Within PBE+D3, the neutral point defect V$_{C}$ in 2H-silicon carbide (P6$_{3}$mc, hexagonal) ((0001) biaxial strain ε = +1.5%, 36-atom cell, C-rich limit) (remark: doubtful: it includes the strain energy of another functional's geometry) is found to have a formation energy of 5.12 eV. A (0001) film of Zn (about 7 Å thick, with Ag for the outermost Zn) was studied in PBEsol, where its density of states within about 0.2 eV of the Fermi level equals 0.305 states/eV per atom. The point defect Mg$_{Ag}$ in tetragonal Ag1 Na1 Sc2 Se2 Te2 (P4/mmm, tetragonal) (1-in-4 replacement) was studied in r²SCAN, where its density of states within about 0.4 eV of the Fermi level equals 0.220 states/eV per atom. Within PBE0@PBE, Ta2O5 (C2/m) is found to have a calculated band gap of 5.65 eV. In experiments on Ta2O5 (phase not stated), the band gap is 4.0 eV. Within r²SCAN, orthorhombic Hf1 O4 W1 (Pmmm, orthorhombic) is found to have a volume of 11.9 Å³ per atom. Within r2SCAN+D4, rhombohedral Ga1 In1 S1 Se1 (R3m, rhombohedral) (remark: doubtful: it includes the strain energy of another functional's geometry) is found to have a formation energy of -0.70 eV per atom. the (110) tungsten surface (slab thickness = 6.7 Å) was studied in PBEsol, where its surface energy equals 3.68 J/m². In experiments on W (Im-3m), the mean surface energy is 2.9 J/m² (crystal-vapour). Within PBEsol, rhombohedral Ir1 Li1 O6 Sr3 (R-3c, rhombohedral) is found to have a net magnetic moment of 0.18 μB per atom. CuAl2-type chromium diantimonide was studied in PBEsol, where its density of states within about 0.4 eV of the Fermi level equals 0.674 states/eV per atom, its spin polarisation near the Fermi level equals 18.70 % and its largest spin moment on one atom equals 1.985 μB. Measurements on CrSb2 (marcasite/loellingite type, Pnnm) find an ordered moment of 1.94 μB (for Cr, 4 K, neutron diffraction). AlCu (P4/mmm) was studied in PET-OMAD-S (machine-learned potential), where its formation energy equals -0.18 eV per atom. Experimentally, AlCu (C2/m) has a formation enthalpy of -9.8 kcal/mol (298 K). Within WC, the point defect Ti$_{Nb}$ in trigonal C3 Hf1 Nb1 Ta1 (P3m1, trigonal) (1-in-4 replacement) (remark: doubtful: it includes the strain energy of another functional's geometry) is found to have a substitution energy of -0.78 eV. alpha-quartz silica (P3$_{2}$21, trigonal) was studied in PBEsol, where its static dielectric constant equals 4.6. When it is measured, the static permittivity is 4.5 (quartz, approximate). Within PET-OMat-S (machine-learned potential), the (100) tetragonal aluminium vanadate surface (I-4m2, tetragonal) (slab thickness = 5.5 Å) is found to have a surface energy of 0.70 J/m². The (11-20) surface of δ-AuSn (P63/mmc) (6.5 Å film) was studied in PBE, where its density of states within about 0.4 eV of the Fermi level equals 0.604 states/eV per atom. Within PBE, the (11-20) surface of La2ScAlO6 (R-3) (8.4 Å film) is found to have an electron affinity of 2.16 eV. A nanosheet of monoclinic Sb4 Se3 Te3 (P2/m, monoclinic) (1 layer thick) was studied in LDA, where its ionization potential equals 5.09 eV.